Relaxed structures from a DFT study of these cases:
- an O vacancy with added H near the interface of amorphous La2O3 on amorphous HfO2
- an O vacancy near the interface of amorphous La2O3 on amorphous HfO2

They can include metastable forms and reference structures, such as a clean host or a free molecule. Learned potentials proposed many of the starting structures, and made any amorphous part.

A periodic cell (HHf40La36O134, charge -1), relaxed in r2SCAN:
211
Lattice="11 0 0 0 11 0 0 0 24.8596" pbc="T T T"
La 2.06 9.11 0.128
O 4.457 6.119 0.315
O 8.309 2.053 0.392
La 1.292 4.606 0.415
Hf 9.727 7.068 0.382
O 0.639 7.366 0.908
La 7.646 10.494 0.887
O 0.772 10.762 0.894
La 4.392 1.9 1.105
La 7.647 4.324 1.45
O 0.311 2.942 1.546
O 8.936 8.501 1.472
O 5.963 8.571 1.58
O 9.555 5.619 1.801
O 2.971 8.464 2.102
O 6.037 0.555 2.249
O 3.613 3.784 2.334
La 4.048 5.976 2.843
La 0.773 0.769 2.977
O 6.391 5.667 3.034
O 3.277 0.799 3.138
La 4.603 9.756 3.248
La 0.799 7.939 3.338
O 9.511 0.12 3.404
La 7.721 7.666 3.406
O 8.188 3.446 3.55
La 10.604 4.242 3.721
O 1.584 5.845 3.806
La 7.586 1.206 3.987
La 3.457 2.752 4.537
O 9.741 7.823 4.481
O 6.64 9.38 4.516
O 1.119 9.989 4.477
O 0.981 2.544 4.566
O 4.295 4.912 5.027
O 3.892 8.189 5.029
O 5.774 2.231 5.231
La 6.617 4.476 5.289
La 9.875 10.054 5.685
O 7.334 6.627 5.814
O 10.004 4.341 5.905
O 8.475 0.894 6.18
La 2.667 10.437 6.234
La 2.608 6.378 6.316
O 0.686 7.662 6.513
La 9.614 6.553 6.63
La 5.703 8.21 6.568
O 2.849 1.916 6.749
La 0.498 2.592 6.933
O 5.069 10.452 7.116
O 0.574 10.87 7.173
La 6.562 1.221 7.405
O 1.679 4.538 7.64
O 9.088 8.821 7.645
O 6.462 3.54 7.906
O 4.34 5.856 7.874
O 3.053 8.71 7.869
La 3.9 3.505 8.277
La 0.644 8.843 8.544
O 9.602 6.043 8.946
O 5.904 8.15 9.091
O 0.469 2.389 9.339
La 4.349 9.999 9.392
O 7.414 0.265 9.522
O 4.47 1.401 9.55
La 7.678 4.848 9.549
La 8.044 8.935 9.696
La 0.535 4.949 9.932
La 3.947 6.648 9.962
O 1.668 7.105 10.01
O 2.067 10.356 10.01
La 9.678 1.014 10.225
O 2.866 4.085 10.371
O 10.227 9.636 10.397
O 9.087 3.417 10.569
La 2.113 1.465 10.732
O 5.881 4.136 11.109
La 6.135 1.827 11.306
O 3.883 8.611 11.527
O 7.731 6.096 11.641
La 1.269 8.894 11.772
O 8.339 1.222 12.158
O 0.079 1.374 12.228
O 4.396 5.931 12.327
O 10.752 7.098 12.31
O 7.648 9.607 12.287
O 3.863 1.702 12.357
O 0.877 4.64 12.413
La 3.125 3.959 12.781
Hf 6.355 5.22 12.819
La 9.603 3.266 12.917
La 8.652 7.72 13.049
O 2.044 10.797 13.18
O 7.168 3.365 13.337
Hf 4.192 7.741 13.3
O 2.182 7.511 13.538
O 6.011 0.813 13.618
O 6.189 7.274 13.654
Hf 8.022 10.989 13.659
Hf 0.693 6.186 13.796
Hf 3.869 0.436 14.001
O 9.92 9.916 14.092
Hf 0.426 0.607 14.151
O 4.363 9.488 14.358
O 5.169 4.436 14.455
O 9.566 1.523 14.55
O 1.27 2.347 14.651
O 7.864 5.84 14.679
O 10.541 4.614 14.756
Hf 6.237 2.533 14.947
O 2.311 5.086 14.865
O 4.143 2.095 15.04
O 10.322 7.275 14.99
O 7.603 9.215 15.256
O 4.36 7.107 15.434
O 7.469 0.923 15.683
Hf 6.547 7.168 15.704
O 2.651 10.919 15.862
Hf 1.071 3.776 16.008
Hf 9.653 8.945 16.02
O 8.096 3.48 16.079
Hf 4.054 4.999 16.079
Hf 9.299 5.538 16.148
O 10.965 0.088 16.222
Hf 3.904 9.137 16.342
O 5.061 0.104 16.38
Hf 9.312 1.458 16.658
O 8.458 7.343 16.715
O 5.485 2.984 16.895
O 2.89 3.482 16.856
O 0.301 5.693 16.938
Hf 6.8 10.356 16.922
O 5.858 5.589 17.061
O 5.73 8.567 17.05
Hf 3.753 1.587 17.165
O 10.687 2.897 17.222
O 2.21 8.407 17.168
O 8.796 10.451 17.43
Hf 1.436 10.353 17.538
O 3.259 6.08 17.628
O 10.827 8.906 17.677
Hf 7.124 3.702 17.859
O 1.855 1.381 18.078
O 8.687 5.069 18.112
O 8.001 1.881 18.195
O 3.502 10.33 18.226
Hf 1.324 6.63 18.352
Hf 4.775 6.314 18.927
O 6.23 10.361 18.893
O 1.417 4.515 19.024
O 4.595 1.704 19.145
O 6.732 6.859 19.062
Hf 0.573 2.622 19.201
O 8.601 8.389 19.214
O 10.166 0.99 19.251
Hf 9.889 9.911 19.335
Hf 8.682 6.383 19.622
O 0.977 10.178 19.552
O 4.55 4.596 19.829
O 10.83 6.891 19.772
O 7.051 3.336 19.854
Hf 4.469 10.794 19.919
Hf 6.739 8.7 20.017
O 2.712 6.659 20.098
O 4.828 7.928 20.165
Hf 8.474 1.805 20.358
O 9.94 3.307 20.351
H 7.278 5.504 20.655
O 8.43 10.618 20.741
Hf 5.308 2.82 20.794
Hf 2.494 4.675 20.804
O 1.749 2.596 20.852
O 3.204 9.656 21.185
O 10.392 9.084 21.296
O 5.779 9.958 21.364
Hf 1.264 9.913 21.489
O 6.745 1.626 21.644
O 0.752 5.128 21.602
O 9.278 5.777 21.567
O 7.656 7.773 21.588
O 4.162 1.047 21.653
Hf 3.699 7.635 21.881
O 3.769 3.497 22.007
Hf 10.951 6.962 22.012
O 9.133 2.124 22.425
Hf 10.19 3.97 22.353
O 6.181 4.12 22.391
O 1.623 8.13 22.508
Hf 8.568 9.439 22.512
O 3.084 5.832 22.581
Hf 7.433 5.822 22.553
O 1.124 0.427 22.673
O 5.48 6.625 22.746
Hf 2.522 1.992 22.805
Hf 5.027 10.665 23.088
O 0.709 3.044 23.432
O 9.696 7.958 23.375
Hf 7.3 2.48 23.511
O 8.469 4.292 23.543
Hf 4.559 4.725 23.632
O 4.188 8.783 23.657
O 10.75 5.669 23.79
O 6.777 9.315 23.772
O 9.119 10.645 23.908
O 3.404 0.54 24.114
O 6.103 0.89 24.198
O 3.136 3.343 24.363
La 10.516 1.335 24.57
O 7.483 6.563 24.579
Hf 5.764 7.673 24.676
O 5.888 3.556 24.828

A periodic cell (HHf40La36O134, charge -1), relaxed in r2SCAN:
211
Lattice="11 0 0 0 11 0 0 0 24.8596" pbc="T T T"
La 2.007 9.19 0.067
La 1.172 4.712 0.309
O 4.399 6.215 0.288
Hf 9.679 7.129 0.346
O 8.278 2.203 0.435
O 0.6 7.385 0.839
O 0.764 10.856 0.886
La 7.592 10.566 0.971
La 4.343 1.959 1.137
O 0.312 3.02 1.534
La 7.582 4.401 1.485
O 8.889 8.518 1.474
O 5.906 8.625 1.566
O 9.541 5.625 1.711
O 2.898 8.578 2.06
O 6.002 0.62 2.377
O 3.734 3.822 2.403
La 4.024 6.031 2.838
La 0.757 0.811 2.985
O 6.365 5.75 3.064
O 3.231 0.846 3.166
La 0.782 7.991 3.298
La 4.564 9.806 3.25
O 9.476 0.161 3.388
La 7.698 7.725 3.43
O 8.16 3.53 3.569
La 10.61 4.294 3.69
O 1.569 5.897 3.742
La 7.583 1.285 4.03
O 9.74 7.843 4.471
O 6.619 9.413 4.539
O 1.086 10.026 4.49
O 0.975 2.597 4.558
La 3.46 2.79 4.558
O 3.875 8.213 4.998
O 4.267 4.969 5.051
O 5.764 2.288 5.292
La 6.582 4.539 5.316
La 9.869 10.078 5.698
O 7.333 6.675 5.835
O 10.031 4.378 5.891
O 8.497 0.935 6.212
La 2.647 10.474 6.244
La 2.617 6.42 6.331
O 0.682 7.681 6.52
La 9.619 6.572 6.63
La 5.683 8.246 6.56
O 2.827 1.924 6.756
La 0.487 2.635 6.924
O 5.073 10.478 7.127
O 0.559 10.88 7.203
La 6.569 1.244 7.431
O 1.69 4.562 7.641
O 9.113 8.84 7.657
O 3.065 8.727 7.841
O 6.476 3.568 7.92
O 4.353 5.868 7.875
La 3.916 3.516 8.259
La 0.653 8.841 8.555
O 9.645 6.039 8.947
O 5.916 8.147 9.094
O 0.511 2.406 9.338
La 4.363 9.994 9.393
O 7.441 0.25 9.516
O 4.503 1.399 9.545
La 7.714 4.838 9.547
La 8.053 8.938 9.698
La 0.603 4.967 9.921
La 4.011 6.624 9.983
O 1.73 7.105 10.004
O 2.089 10.355 10.014
La 9.733 0.981 10.171
O 2.929 4.09 10.349
O 10.245 9.596 10.418
O 9.079 3.348 10.523
La 2.162 1.478 10.717
O 5.921 4.128 11.123
La 6.175 1.821 11.31
O 3.93 8.585 11.544
O 7.83 6.024 11.668
La 1.343 8.866 11.779
O 8.386 1.174 12.117
O 0.128 1.343 12.184
O 4.463 5.91 12.348
O 10.835 7.069 12.332
O 7.641 9.564 12.29
O 3.901 1.676 12.372
O 0.987 4.641 12.398
La 9.636 3.236 12.845
La 3.213 3.939 12.794
Hf 6.42 5.196 12.839
La 8.71 7.699 13.032
O 2.098 10.751 13.19
O 7.229 3.328 13.328
Hf 4.268 7.72 13.322
O 6.063 0.791 13.609
O 2.255 7.486 13.571
Hf 8.045 10.972 13.617
O 6.26 7.248 13.656
Hf 0.782 6.15 13.802
Hf 3.931 0.423 14.027
Hf 0.475 0.585 14.1
O 9.91 9.876 14.068
O 4.429 9.466 14.384
O 9.61 1.507 14.483
O 5.287 4.425 14.506
O 1.365 2.287 14.607
O 10.627 4.537 14.678
O 7.905 5.814 14.675
O 2.443 5.006 14.867
Hf 6.352 2.528 15.005
O 10.324 7.241 14.982
O 4.244 2.067 15.087
O 7.666 9.04 15.357
O 4.468 7.067 15.458
O 7.518 0.804 15.674
Hf 6.599 7.124 15.737
O 2.721 10.9 15.869
O 8.089 3.365 16.036
Hf 1.163 3.725 15.977
Hf 9.389 5.469 16.024
Hf 9.701 8.93 15.998
Hf 4.18 4.878 16.158
O 10.991 10.988 16.153
O 5.13 0.039 16.428
Hf 3.962 9.073 16.36
Hf 9.345 1.426 16.569
O 0.452 5.65 16.803
O 2.933 3.406 16.896
O 8.548 7.176 16.914
O 5.557 3.032 16.957
Hf 6.837 10.273 17.011
O 2.217 8.341 17.086
O 5.782 8.485 17.139
Hf 3.785 1.518 17.183
O 10.79 2.783 17.156
O 5.946 5.614 17.194
O 8.853 10.446 17.433
Hf 1.462 10.29 17.511
O 3.328 6.028 17.621
O 10.835 8.849 17.659
O 9.018 4.841 17.884
Hf 7.271 3.662 18
O 1.87 1.29 18.097
O 8.219 1.892 18.201
O 3.505 10.215 18.191
Hf 1.383 6.595 18.274
O 6.238 10.343 18.945
O 1.408 4.494 18.994
Hf 4.794 6.269 18.99
O 4.524 1.609 19.139
Hf 0.585 2.591 19.174
Hf 8.756 6.326 19.204
O 8.495 8.406 19.204
Hf 9.883 9.839 19.29
O 10.239 0.897 19.406
H 7.597 4.814 19.508
O 0.971 10.062 19.503
O 6.731 6.712 19.552
O 10.797 6.888 19.629
O 6.921 2.844 19.92
O 4.493 4.533 19.865
Hf 4.389 10.688 19.919
O 2.713 6.63 20.059
O 4.74 8.018 20.059
Hf 6.713 8.682 20.144
O 9.932 3.257 20.314
Hf 8.542 1.684 20.377
O 1.714 2.619 20.844
Hf 5.149 2.705 20.819
Hf 2.424 4.686 20.815
O 8.358 10.621 20.786
O 3.073 9.599 21.112
O 9.032 5.826 21.324
O 10.313 9.092 21.252
O 5.657 9.943 21.398
O 0.624 5.176 21.509
Hf 1.179 9.931 21.47
O 3.924 1.005 21.57
Hf 3.622 7.697 21.838
O 7.544 7.92 21.814
Hf 10.8 6.998 21.904
O 6.331 1.5 22.049
O 3.692 3.503 22.063
Hf 10.057 4.018 22.268
O 6.123 4.228 22.306
O 8.952 2.169 22.392
O 1.507 8.119 22.432
O 2.985 5.868 22.564
Hf 7.34 5.935 22.557
Hf 8.54 9.53 22.583
O 1.058 0.425 22.711
O 5.375 6.69 22.699
Hf 2.425 2.017 22.821
Hf 5.106 10.906 23.093
O 0.578 3.102 23.361
O 9.697 8.055 23.371
O 8.386 4.378 23.49
Hf 7.187 2.58 23.585
Hf 4.48 4.796 23.603
O 4.125 8.882 23.611
O 10.595 5.732 23.653
O 6.719 9.483 23.82
O 9.086 10.72 24.007
O 3.415 0.656 24.097
O 3.026 3.432 24.396
O 6.067 0.973 24.482
O 7.403 6.65 24.486
La 10.452 1.428 24.613
Hf 5.658 7.803 24.629
O 5.813 3.665 24.803

A periodic cell (HHf40La36O134, charge +1), relaxed in r2SCAN:
211
Lattice="11 0 0 0 11 0 0 0 24.8596" pbc="T T T"
La 1.876 9.08 0.03
O 4.595 6.09 0.235
Hf 9.574 7.107 0.299
La 1.019 4.75 0.54
O 8.337 2.226 0.571
O 0.508 7.297 0.839
O 0.572 10.701 0.853
La 7.638 10.475 0.999
La 4.411 1.812 1.12
La 7.404 4.349 1.472
O 9.486 5.471 1.546
O 8.786 8.455 1.488
O 0.308 2.871 1.554
O 5.886 8.538 1.559
O 2.84 8.5 2
O 6.019 0.462 2.305
O 4.355 3.672 2.435
La 4.068 5.943 2.84
La 0.746 0.664 2.971
O 1.527 5.516 2.969
O 3.231 0.775 3.1
O 6.383 5.77 3.117
La 4.516 9.692 3.215
La 0.838 7.792 3.292
O 9.431 0.074 3.397
La 7.697 7.686 3.489
O 8.064 3.473 3.572
La 10.481 4.092 3.637
La 7.526 1.206 4.035
O 9.799 7.688 4.422
O 1.115 9.881 4.44
O 0.956 2.464 4.524
La 3.46 2.713 4.521
O 6.577 9.378 4.559
O 3.88 8.027 4.894
O 4.153 4.923 5.047
O 5.734 2.228 5.313
La 6.521 4.488 5.316
La 9.877 10.005 5.668
O 10.088 4.311 5.86
O 7.329 6.617 5.853
O 8.484 0.845 6.183
La 2.652 10.429 6.221
La 2.701 6.393 6.501
O 0.706 7.553 6.497
La 9.629 6.481 6.63
La 5.691 8.215 6.555
O 2.842 1.862 6.724
La 0.511 2.579 6.909
O 5.065 10.426 7.126
O 0.581 10.806 7.14
La 6.582 1.186 7.439
O 9.144 8.781 7.638
O 1.719 4.495 7.67
O 3.095 8.628 7.78
O 6.488 3.496 7.935
O 4.417 5.768 7.953
La 3.917 3.428 8.293
La 0.645 8.79 8.531
O 9.63 5.984 8.948
O 5.928 8.106 9.101
O 0.479 2.342 9.322
La 4.372 9.945 9.391
O 7.421 0.196 9.532
O 4.497 1.345 9.555
La 7.685 4.816 9.555
La 8.073 8.9 9.689
La 0.587 4.912 9.922
La 4.023 6.577 10.039
O 1.739 7.052 9.976
O 2.099 10.294 9.97
La 9.69 0.975 10.2
O 2.88 3.995 10.388
O 10.257 9.588 10.384
O 9.038 3.321 10.538
La 2.121 1.418 10.714
O 5.854 4.132 11.117
La 6.141 1.8 11.312
O 3.922 8.573 11.567
O 7.84 5.941 11.741
La 1.323 8.845 11.764
O 8.35 1.173 12.157
O 0.085 1.359 12.206
O 10.801 7.1 12.337
O 7.64 9.545 12.329
O 3.857 1.646 12.361
O 0.92 4.649 12.416
O 4.394 5.899 12.384
La 3.131 3.903 12.799
Hf 6.351 5.166 12.834
La 9.587 3.253 12.868
La 8.678 7.674 13.079
O 2.033 10.732 13.207
O 7.169 3.316 13.338
Hf 4.226 7.719 13.352
O 6.016 0.775 13.613
O 2.218 7.501 13.589
Hf 8.022 10.965 13.648
O 6.228 7.216 13.668
Hf 0.731 6.173 13.813
Hf 3.861 0.391 14.004
Hf 0.405 0.593 14.122
O 9.882 9.9 14.119
O 4.412 9.463 14.431
O 5.219 4.399 14.5
O 9.582 1.544 14.55
O 1.354 2.292 14.606
O 10.582 4.567 14.718
O 7.89 5.842 14.813
O 2.375 5.045 14.883
Hf 6.274 2.473 14.965
O 10.307 7.251 15.008
O 4.184 2.019 15.075
O 7.655 8.998 15.421
O 4.453 7.078 15.484
O 7.484 0.803 15.682
Hf 6.563 7.147 15.736
O 2.724 10.902 15.907
Hf 1.121 3.714 15.954
Hf 9.718 8.934 16.043
O 8.057 3.363 16.065
Hf 4.11 4.918 16.126
Hf 9.366 5.422 16.141
O 10.995 0.062 16.191
Hf 3.96 9.136 16.422
O 5.133 0.05 16.513
Hf 9.278 1.473 16.659
O 5.44 3.045 16.883
O 2.894 3.458 16.884
O 0.376 5.688 16.892
O 8.668 7.202 17.018
Hf 6.839 10.273 17.069
Hf 3.771 1.557 17.189
O 10.672 2.945 17.161
O 5.921 5.608 17.214
O 2.236 8.417 17.194
O 5.767 8.478 17.199
O 8.844 10.479 17.41
Hf 1.441 10.378 17.544
O 3.314 6.073 17.63
O 10.842 8.938 17.722
Hf 7.093 3.68 17.881
O 1.843 1.413 18.051
O 8.728 4.913 18.05
O 7.896 1.848 18.214
Hf 1.395 6.653 18.283
O 3.485 10.385 18.279
Hf 4.821 6.307 18.934
O 1.409 4.571 19.045
O 6.272 10.328 19.021
O 10.115 1.079 19.135
O 4.636 1.739 19.175
Hf 0.574 2.678 19.156
Hf 8.86 6.573 19.151
O 8.409 8.56 19.161
Hf 9.821 10.04 19.305
O 0.913 10.319 19.549
O 6.825 6.546 19.689
O 10.819 6.999 19.65
O 4.409 4.605 19.825
O 7.025 3.472 19.892
O 4.731 8.09 19.916
Hf 4.503 10.829 19.943
O 2.693 6.713 20.073
Hf 6.688 8.624 20.225
O 9.935 3.362 20.257
Hf 8.453 1.896 20.351
Hf 5.26 2.914 20.826
Hf 2.442 4.734 20.843
O 8.456 10.783 20.78
O 1.656 2.669 20.881
O 9.098 5.794 21.19
O 10.316 9.162 21.223
O 3.133 9.762 21.184
Hf 1.177 9.993 21.458
O 5.743 9.95 21.458
O 0.714 5.332 21.626
O 4.153 1.087 21.683
O 6.726 1.786 21.695
Hf 3.545 7.768 21.704
O 7.856 7.951 21.758
Hf 10.722 7.091 21.92
O 3.672 3.486 22.066
H 5.279 6.153 22.056
Hf 10.13 4.03 22.219
O 5.873 4.654 22.167
O 9.25 2.144 22.345
O 5.524 7.087 22.317
Hf 7.461 5.903 22.423
O 1.514 8.134 22.354
O 3.236 5.919 22.536
Hf 8.585 9.656 22.568
O 1.008 0.473 22.688
Hf 2.418 2.039 22.84
Hf 4.922 10.704 23.139
O 8.277 4.214 23.218
O 0.622 3.18 23.43
O 9.889 8.42 23.537
Hf 7.469 2.228 23.608
O 10.303 5.843 23.564
Hf 4.442 4.593 23.741
O 4.104 8.819 23.678
O 8.644 0.191 23.816
O 6.786 9.344 23.827
O 3.28 0.568 24.106
O 6.023 0.836 24.307
O 7.441 6.6 24.362
O 3.019 3.359 24.49
La 10.527 1.412 24.595
O 5.923 3.438 24.552
Hf 5.722 7.78 24.624

A periodic cell (HHf40La36O134, charge -1), relaxed in r2SCAN:
211
Lattice="11 0 0 0 11 0 0 0 24.8596" pbc="T T T"
La 2.019 9.129 0.082
La 1.286 4.702 0.217
O 4.475 6.121 0.299
Hf 9.685 7.101 0.341
O 8.281 2.122 0.371
O 0.608 7.323 0.863
La 7.616 10.547 0.899
O 0.755 10.804 0.873
La 4.355 1.919 1.058
La 7.581 4.346 1.438
O 8.904 8.528 1.438
O 0.341 3.045 1.464
O 5.928 8.56 1.575
O 9.454 5.67 1.77
O 2.932 8.478 2.077
O 6.004 0.596 2.26
O 3.681 3.79 2.321
La 4.033 5.993 2.812
La 0.765 0.787 2.959
O 6.374 5.696 3.043
O 3.25 0.812 3.126
La 4.578 9.769 3.224
La 0.791 7.961 3.308
O 9.502 0.15 3.408
La 7.718 7.686 3.385
O 8.162 3.46 3.522
La 10.617 4.276 3.644
O 1.582 5.883 3.798
La 7.571 1.225 3.997
O 0.984 2.581 4.524
La 3.466 2.763 4.513
O 9.738 7.846 4.469
O 6.626 9.398 4.501
O 1.106 10.011 4.466
O 4.283 4.938 5.02
O 3.88 8.237 5.034
O 5.774 2.257 5.258
La 6.609 4.507 5.26
La 9.877 10.066 5.685
O 10.021 4.371 5.844
O 7.333 6.648 5.808
O 8.477 0.909 6.191
La 2.664 10.448 6.226
La 2.609 6.398 6.312
O 0.684 7.674 6.52
La 5.71 8.239 6.55
La 9.618 6.557 6.619
O 2.836 1.938 6.729
La 0.492 2.632 6.895
O 5.08 10.463 7.133
O 0.577 10.866 7.181
La 6.568 1.237 7.418
O 1.663 4.557 7.642
O 9.088 8.827 7.654
O 4.321 5.851 7.892
O 3.051 8.727 7.866
O 6.461 3.543 7.951
La 3.899 3.509 8.262
La 0.651 8.847 8.552
O 9.612 6.02 8.941
O 5.91 8.136 9.107
O 0.475 2.394 9.317
La 4.354 9.984 9.395
O 7.42 0.263 9.539
O 4.468 1.392 9.55
La 7.689 4.84 9.57
La 8.05 8.945 9.702
La 0.559 4.949 9.934
La 3.968 6.629 9.989
O 1.694 7.101 10.024
O 2.08 10.343 10.033
La 9.701 1.012 10.205
O 2.873 4.063 10.377
O 10.232 9.63 10.41
O 9.087 3.383 10.562
La 2.131 1.476 10.702
O 5.876 4.12 11.134
La 6.131 1.809 11.313
O 3.912 8.595 11.579
O 7.796 5.999 11.719
La 1.293 8.876 11.792
O 8.361 1.202 12.162
O 0.095 1.381 12.225
O 10.783 7.087 12.344
O 7.626 9.564 12.331
O 3.853 1.662 12.362
O 0.916 4.648 12.446
O 4.399 5.905 12.363
La 3.129 3.929 12.822
Hf 6.355 5.176 12.846
La 9.611 3.261 12.902
La 8.673 7.691 13.089
O 2.034 10.743 13.232
Hf 4.218 7.713 13.342
O 7.184 3.34 13.363
O 6.024 0.778 13.606
O 2.211 7.501 13.586
Hf 8.037 10.984 13.645
O 6.218 7.21 13.69
Hf 0.711 6.19 13.844
Hf 3.877 0.375 13.996
O 9.888 9.918 14.078
Hf 0.412 0.61 14.15
O 4.427 9.445 14.428
O 5.18 4.399 14.504
O 9.59 1.549 14.594
O 1.329 2.316 14.654
O 10.571 4.575 14.751
O 7.912 5.818 14.773
O 2.36 5.083 14.925
Hf 6.283 2.479 14.984
O 10.334 7.304 15.002
O 4.173 1.999 15.054
O 7.7 8.982 15.421
O 4.433 7.067 15.507
O 7.491 0.787 15.675
Hf 6.598 7.124 15.746
O 2.732 10.878 15.907
Hf 1.118 3.748 16.004
Hf 9.754 8.956 16.026
O 8.024 3.364 16.127
Hf 4.114 4.952 16.158
Hf 9.282 5.295 16.193
O 10.996 10.947 16.179
Hf 3.972 9.088 16.415
O 5.131 0.02 16.495
Hf 9.238 1.475 16.73
O 5.452 2.971 16.842
O 2.914 3.453 16.874
O 0.304 5.673 16.938
O 8.62 7.096 17.024
O 5.98 5.603 17.121
O 2.216 8.359 17.117
Hf 6.846 10.267 17.057
Hf 3.783 1.536 17.157
O 10.665 2.925 17.173
O 5.798 8.459 17.194
O 8.85 10.426 17.425
Hf 1.459 10.324 17.544
O 10.865 8.848 17.741
O 3.345 6.056 17.786
O 1.862 1.359 18.032
Hf 6.971 3.643 18.044
O 8.686 4.801 18.127
O 7.814 1.772 18.224
Hf 1.362 6.707 18.287
O 3.485 10.243 18.263
O 10.117 1.02 19.044
O 1.443 4.519 18.995
Hf 4.97 6.163 18.978
O 6.258 10.293 18.995
O 4.646 1.605 19.123
Hf 0.605 2.623 19.158
O 5.115 4.205 19.23
Hf 8.864 6.492 19.164
O 8.437 8.493 19.185
Hf 9.856 9.961 19.311
O 10.759 6.914 19.64
O 0.937 10.272 19.558
O 6.872 6.485 19.708
Hf 4.468 10.736 19.932
O 7.26 3.35 20.04
O 4.74 7.938 19.994
O 2.258 6.862 20.241
Hf 6.664 8.597 20.158
Hf 8.515 1.79 20.389
O 10.025 3.217 20.354
H 4.197 5.749 20.738
O 1.755 2.619 20.807
Hf 5.344 2.805 20.752
Hf 2.364 4.779 20.801
O 8.522 10.696 20.792
O 10.364 9.06 21.223
O 3.174 9.621 21.197
O 9.072 5.81 21.312
O 5.745 9.921 21.403
O 0.612 5.152 21.521
Hf 1.243 9.916 21.481
O 4.133 1.056 21.637
O 6.715 1.588 21.671
O 3.772 3.595 21.835
Hf 3.58 7.545 21.775
O 7.569 7.916 21.802
Hf 10.867 7.011 21.912
Hf 10.082 4.015 22.298
O 6.147 4.203 22.291
O 9.096 2.155 22.441
Hf 7.377 5.914 22.506
O 1.515 8.162 22.547
Hf 8.587 9.522 22.544
O 1.097 0.465 22.625
Hf 2.518 2.014 22.709
O 2.887 5.847 22.747
O 5.391 6.648 22.702
Hf 4.996 10.676 23.113
O 0.659 3.115 23.336
O 9.719 8.035 23.353
Hf 7.251 2.518 23.498
O 8.387 4.355 23.474
Hf 4.529 4.771 23.556
O 10.619 5.715 23.674
O 4.145 8.79 23.654
O 6.733 9.417 23.826
O 9.124 10.698 23.97
O 3.358 0.54 24.087
O 6.046 0.946 24.223
O 3.129 3.337 24.246
O 7.451 6.614 24.452
La 10.518 1.418 24.559
Hf 5.7 7.726 24.64
O 5.85 3.6 24.752
